| crystal | symmetry | system | theory | remark | result | experimental value |
|---|---|---|---|---|---|---|
| GeHfO$_{6}$Sr$_{2}$ | Fm-3m | at 5 gigapascals | DFT-PBE | - | mean atomic volume 12.3 Å3/atom | - |
| GeHfO$_{3}$ | Amm2 | - | DFT-PBE | doubtful | nearest-neighbor distance averaged over all atoms 1.964 angstrom; b-axis lattice constant 5.781 angstrom; c 6.059 angstrom; mean distance between the hafnium site and the 6 closest atoms 2.097 angstrom | - |
| N$_{2}$TiV | Pmm2 | -1% (010) biaxial strain | DFT-PBEsol | - | density of states within about 0.2 eV of the Fermi energy 0.761 states/eV per atom; avg. Fermi velocity v$_{F}$ 2.224 10⁵ m/s; E$_{strain}$ 4.583 meV atom⁻¹; average in-plane normal stress (+ tensile, − compressive) -7.619 GPa | - |
| Fe$_{3}$Mn$_{3}$Sn$_{2}$ | P-6m2 | +1.5% (0001) biaxial strain | DFT-PBE | - | net magnetization 1.50 Bohr magnetons per atom | - |
| BrClI$_{2}$In$_{4}$ | Cm | - | DFT-PBEsol | - | d$_{min}$(In–first shell) 2.910 angstrom; longest In–X distance (X = first-shell neighbor) 3.755 angstrom | - |
| boric oxide | R-3c | +3% biaxial strain parallel to (0001), zero out-of-plane strain | r²SCAN+rVV10 | - | E$_{strain}$ 17.54 meV atom⁻¹; average in-plane normal stress (+ tensile, − compressive) 9.751 GPa | - |
| cubic cadmium(II) fluoride | - | - | RPBE | - | frequency of the lowest Γ-point optical mode (negative values denote imaginary frequencies) 175.5 1/cm; average electronic part of the relative permittivity 2.771; long-wavelength refractive index n$_{∞}$ averaged over polarisation directions 1.665; n$_{e}$ − n$_{o}$ 0.000 | electronic permittivity = 2.4 (fluorite), refractive index = 1.562 (at 589 nm) |
| Ni$_{2}$Pd | P6$_{3}$/mmc | - | DFT-PBE | - | net magnetization 0.56 Bohr magnetons per atom | - |
| fluorite-type cobalt disilicide | Fm-3m | - | GFN1-xTB (tight binding) | - | bulk modulus K 173 GPa | CoSi2 (Fm-3m): bulk modulus = 158 GPa (298 K, 660 A film on Si(100), from fitted C11 and C12, Brillouin scattering) |
| InScGaAlSe6 | R3 | - | DFT-PBEsol | - | enthalpy of formation -0.82 eV/atom | - |
| CoNiRu | Cm | - | revTPSS | - | mean atomic volume 11.6 Å3/atom | - |
| Hg$_{6}$SSe$_{3}$Te$_{2}$ | P3m1 | - | HSEsol | - | calculated electronic band gap 0.00 eV | - |